First-principles data

DFT (PBEsol) predicts that tetragonal RuZn4(110) in I4/m (8.8 Å film) has a work function φ of 3.61 eV.
rev-vdW-DF2 predicts that a two-dimensional crystal of monoclinic VPt2S3Se3 in Cm (2 layers) (remark: doubtful) has a work function φ of 5.00 eV.